DFT results

Q: What does r²SCAN+rVV10 give for Bi(PO3F)(IO3) [P21/c] (window: 700 1400)?
A: The strongest Raman line between 700 and 1400 cm⁻¹ is 774 cm⁻¹, the scattering efficiency of the strongest Raman line between 700 and 1400 cm⁻¹ is 397.9 10⁻⁹ per cm and steradian, the scattering efficiency of all the Raman lines between 700 and 1400 cm⁻¹, longitudinal ones aside is 582.2 10⁻⁹ per cm and steradian, the share of the strongest Raman line between 700 and 1400 cm⁻¹ in the spectrum's area is 12 % and the highest vibration at Γ, without the longitudinal shift is 1184 cm⁻¹.